Simulation summary

At the optB88-vdW//r2SCAN+rVV10 level, the reaction Cu(hfac)2 → Cu(hfac)* + hfac* (Cu(hfac)2 = bis(hexafluoroacetylacetonato)copper) at a full inhibitor layer of aniline (bound by aniline → C6H6N* + ½ H2; 5.4 per nm²), less one molecule per cell, on pristine Cu(111) (lateral cell area: 1.48 nm²) (remark: not checked against measurements; a lower path may exist; crowded by its periodic images; from a constrained structure, not a true saddle; other bonds change too) shows an activation barrier (from the adsorbed state) of 5.27 eV.

At the transition-state theory on rev-vdW-DF2//r2SCAN+rVV10 level, the reaction Ru(EtCp)2 → C14H17Ru* + H* (by C-H scission, on the surface's metal atoms; Ru(EtCp)2 = bis(ethylcyclopentadienyl)ruthenium) at a full inhibitor layer of 1-octanethiol (bound by OctSH → C8H17S* + ½ H2; 5.6 per nm²) on clean (100)-oriented TiN surface (1.78 nm² supercell, gas pressure 10 Pa) (remark: not checked against measurements; from a constrained structure, not a true saddle; with estimated vibrations) shows a log10 of the reaction probability per collision (250 °C) of -70.3.